Calculations on the gas-phase dissociation Fe(CO)3(NCMe)⁺ → Fe(CO)3⁺ + MeCN (NCMe: acetonitrile) with ωB97M-V//ωB97X-D3(BJ) (remark: not checked against measurements; far from the other functionals; a ground state's spin is unsure) yield an energy change on dissociation at 0 K of 1.95 eV.

Calculations on the fragmentation pathway [SnH₂(CF₃)]⁺ → SnH(CF₃) + [H]⁺ (gas phase) with ωB97M-V//ωB97X-D3(BJ) (remark: not checked against measurements) yield an energy change on dissociation at 0 K of 7.35 eV.

Calculations on the gas-phase dissociation Zr(OMe)⁻ → Zr + OCH3⁻ with ωB97M-V//ωB97X-D3(BJ) (remark: not checked against measurements; an atom's spin-orbit lowering may be too small) yield an energy change on dissociation at 0 K of 3.60 eV.

With ωB97M-V//ωB97X-D3(BJ), we obtain for the gas-phase dissociation Ti(vinyl)4⁻ → Ti(vinyl)3⁻ (rearranged) + C2H3 (remark: not checked against measurements; a ground state's spin is unsure) an energy change on dissociation at 0 K of 3.28 eV.

Calculations on the gas-phase dissociation W(C2H4)(CO)4⁺ → W(C2H4)(CO)3⁺ + CO with ωB97M-V//ωB97X-D3(BJ) (remark: not checked against measurements; far from the other functionals) yield an energy change on dissociation at 0 K of 1.67 eV.

With ωB97M-V//ωB97X-D3(BJ), we obtain for the gas-phase dissociation AlCl2(OtBu)⁺ → AlCl(OtBu) + Cl⁺ (remark: not checked against measurements) an energy change on dissociation at 0 K of 8.47 eV.

With ωB97M-V//ωB97X-D3(BJ), we obtain for the gas-phase dissociation MoF3(NH2)⁺ → MoF2(NH2) + F⁺ (remark: not checked against measurements) an energy change on dissociation at 0 K of 13.77 eV.

Calculations on the gas-phase dissociation BMe2Et⁺ → BMe2⁺ + C2H5 with ωB97M-V//ωB97X-D3(BJ) (remark: not checked against measurements) yield an energy change on dissociation at 0 K of 0.87 eV.

With ωB97M-V//ωB97X-D3(BJ), we obtain for the gas-phase dissociation BOBr⁺ → BBr + O⁺ (remark: not checked against measurements; unsure, as CCSD(T) disagrees) an energy change on dissociation at 0 K of 10.07 eV.

With ωB97M-V//ωB97X-D3(BJ), we obtain for the gas-phase dissociation GeH2(NH2)2⁺ → GeH2(NH2)⁺ + NH2 (remark: not checked against measurements) an energy change on dissociation at 0 K of 1.68 eV.

Calculations on the gas-phase dissociation SeCl(OMe)⁻ → Se(OMe) + Cl⁻ with ωB97M-V//ωB97X-D3(BJ) (remark: not checked against measurements) yield an energy change on dissociation at 0 K of 0.74 eV.

Calculations on the gas-phase dissociation W(CO)4(CNMe)⁺ → W(CO)4 + CNMe⁺ (CNMe: methyl isocyanide) with ωB97M-V//ωB97X-D3(BJ) (remark: not checked against measurements; far from the other functionals) yield an energy change on dissociation at 0 K of 6.45 eV.